OsOF4 in P212121, no. 19
functional: r2SCAN+rVV10
volume per atom: 13.3 A^3/atom